Computed values

| Formula | Space group | System | Method | Result | measured |
|---|---|---|---|---|---|
| TaCo3 | P6_3/mmc, #194 | - | r2SCAN | mass per unit volume 12.46 g/cc; formation energy ΔEcp relative to the most competing phases 25 meV per atom; electronic DOS g(EF) 0.60 per eV per atom | TaCo3 (α, Cu3Au type, Pm-3m): density = 12.25 g/cm³ (X-ray density, metastable phase, X-ray diffraction) |
| VOF2 | Fdd2 | - | r2SCAN | mass per unit volume 2.63 g/cc; cohesive energy 5.28 eV atom⁻¹ | VOF2 (phase not stated): density = 3.396 g/cm³ (293 K, pycnometry) |
| Rb2ZnCrF6 | P4/mmm | - | r2SCAN+U | mass per unit volume 4.62 g/cc | - |
| CsCa2Au2 | I4/mmm, #139 | - | PBE | mass per unit volume 5.96 g/cc; formation energy ΔEcp relative to the most competing phases 209 meV per atom; cohesive energy 2.57 eV atom⁻¹; electronic DOS g(EF) 0.46 per eV per atom | - |
| lithium pertechnetate (LiTcO4) | Cmcm, #63 | - | PBE | mass per unit volume 3.25 g/cc; formation energy ΔEcp relative to the most competing phases 34 meV per atom; cohesive energy 5.21 eV atom⁻¹ | - |
| Er3Mg2 | I4/mmm, #139 | no spin | PBE | mass per unit volume 6.63 g/cc; electronic DOS g(EF) 1.34 per eV per atom | - |
| magnesium bromate (Mg(BrO3)2) | Fdd2, #43 | - | r2SCAN | mass per unit volume 4.00 g/cc; formation energy ΔEcp relative to the most competing phases 246 meV per atom; cohesive energy 2.81 eV atom⁻¹ | - |
| Cs2PbSn | Pmmn, #59 | - | r2SCAN | mass per unit volume 4.88 g/cc; cohesive energy 2.26 eV atom⁻¹ | - |
| ferrous iodide (FeI2) | C2/m, #12 | - | r2SCAN+U+rVV10 | mass per unit volume 5.30 g/cc; formation energy ΔEcp relative to the most competing phases -198 meV per atom | FeI2 (hexagonal, P-3m1): density = 5.31 g/cm³ |
| BaCd2As2 | I4/mmm, #139 | no spin | r2SCAN+rVV10 | mass per unit volume 6.52 g/cc; cohesive energy 2.95 eV atom⁻¹ | - |
| Cs3ScCl6 | I4/m, #87 | - | r2SCAN+rVV10 | mass per unit volume 3.10 g/cc; formation energy ΔEcp relative to the most competing phases 41 meV per atom; cohesive energy 3.90 eV atom⁻¹ | - |
| Pu3Ru2Tl | P4/mmm, #123 | - | PBE | mass per unit volume 14.34 g/cc; formation energy ΔEcp relative to the most competing phases 7 meV per atom; cohesive energy 4.38 eV atom⁻¹; electronic DOS g(EF) 2.68 per eV per atom | - |
| Mg2(OH)4·7H2O | P2 | - | r2SCAN+rVV10 | mass per unit volume 1.42 g/cc; formation energy ΔEcp relative to the most competing phases 23 meV per atom; cohesive energy 3.80 eV atom⁻¹ | - |
| BaMoF4 | I4/mcm, #140 | - | r2SCAN+U | mass per unit volume 4.71 g/cc; formation energy ΔEcp relative to the most competing phases 124 meV per atom | - |
| Cs2PdSe4 | C2/m | - | r2SCAN+rVV10 | mass per unit volume 4.79 g/cc; cohesive energy 3.22 eV atom⁻¹ | - |
| (PCl4)(ICl2) | P-421m | - | r2SCAN+D4 | mass per unit volume 2.49 g/cc; formation energy ΔEcp relative to the most competing phases -23 meV per atom | density = 2.53 g/cm³ (tetragonal, single crystal, X-ray density from lattice constants, X-ray diffraction) |
| ordered Hg0.5Zn0.5Po | I-42d, #122 | - | r2SCAN+rVV10 | mass per unit volume 8.28 g/cc; formation energy ΔEcp relative to the most competing phases 15 meV per atom; cohesive energy 1.97 eV atom⁻¹; electronic DOS g(EF) 0.01 per eV per atom | - |
| Na2Fe3O4N | P2_1, #4 | - | r2SCAN | mass per unit volume 3.75 g/cc; cohesive energy 4.65 eV atom⁻¹ | - |
| pyrargyrite Ag3SbS3 | R3c | - | r2SCAN+rVV10 | mass per unit volume 5.86 g/cc; formation energy ΔEcp relative to the most competing phases 15 meV per atom; cohesive energy 3.27 eV atom⁻¹ | density = 5.85 g/cm³ (pyrargyrite, 298 K) |
| K3Pb13 | Fm-3, #202 | - | r2SCAN | mass per unit volume 7.54 g/cc; formation energy ΔEcp relative to the most competing phases 137 meV per atom; cohesive energy 2.48 eV atom⁻¹; electronic DOS g(EF) 0.68 per eV per atom | - |
| LiCu3O4 | Pm-3n | - | r2SCAN | mass per unit volume 5.71 g/cc; formation energy ΔEcp relative to the most competing phases 44 meV per atom; cohesive energy 4.06 eV atom⁻¹; electronic DOS g(EF) 0.29 per eV per atom | - |
| cubic dicalcium stannide | Fm-3m, #225 | - | r2SCAN | mass per unit volume 3.08 g/cc; formation energy ΔEcp relative to the most competing phases 12 meV per atom; cohesive energy 3.23 eV atom⁻¹ | Ca2Sn (Pnma): density = 3.47 g/cm³ (single crystal, 273 K) |
| Li5Co3O8 | F222, #22 | - | r2SCAN+U | mass per unit volume 4.47 g/cc; formation energy ΔEcp relative to the most competing phases 39 meV per atom | - |
| manganese trifluoride (MnF3) | C2/m, #12 | - | r2SCAN+U | mass per unit volume 3.47 g/cc; formation energy ΔEcp relative to the most competing phases 7 meV per atom | MnF3 (triclinic, distorted rhombohedral, P-1): density = 3.66 g/cm³ (powder, X-ray diffraction) |